Computed values

Formula & System & Functional & Remark & Result \\
\hline
a free-standing (011) film of 8 cation layers cut from polar orthorhombic (Pca21) HfO2 & polar axis c, at -3% biaxial strain, bare & one-shot HSE06 on r2SCAN+rVV10 orbitals and geometries & this method missed its lab check; it may have no barrier to the lower form; only metastable; the k-mesh can miss a band edge & ionization energy (IE) from the bulk VBM at the face with positive polarization charge 7.35 eV; depth of the bulk valence band maximum below the vacuum level of the negative polar face 8.88 eV \\
freestanding (101)-oriented tetragonal Hf$_{0.5}$Zr$_{0.5}$O$_2$ (P42/nmc) thin film with a thickness of 5 cation layers & indices in the a, b, c = 3.6, 3.6, 5.2 Å setting, Hf/Zr alternating plane by plane, after adsorption of 1 H$_2$O per side per 45 Å² cell & one-shot HSE06 on r2SCAN+rVV10 orbitals and geometries & not checked against measurements; sensitive to the arrangement of H; the k-mesh can miss a band edge & ionisation energy on the higher-vacuum-level side 7.71 eV; ionisation energy on the lower-vacuum-level side 7.67 eV; higher-vacuum-level-side electron affinity 1.81 eV; E$_{vac}$ − E$_{CBM}$ on the side where the vacuum level is lower 1.77 eV; computed E$_{gap}$ (counting any surface states) 5.90 eV \\
a free-standing (110) film of 8 cation layers cut from polar orthorhombic (Pca21) ZrO2 & polar axis c, with 4 H2O taken up on each face per 37 Å² cell & r2SCAN+rVV10 & not checked against measurements; some molecules are loosely bound and turn easily; sensitive to the arrangement of H; the k-mesh can miss a band edge & mean IE of the two faces 6.86 eV; E$_{ea}$ averaged over the two sides 2.33 eV; computed E$_{gap}$ (counting any surface states) 4.53 eV \\